Computed values

Crystal & System & Theory & Remark & Indium-115 quadrupole coupling constant eQV_zz/h [MHz] & Atomic spin population (Voronoi partitioning) [electrons] \\
\hline
c-diindium trioxide & P substituting for O, charge +2, spin 1/2, about C1 symmetry, nucleus: In with 6 O at 2.10 to 2.26 Å, 3.26 Å from the atom with the most spin & PBEsol on HSE06 geometries & this charge is never the stable one & 170 & 0.005 \\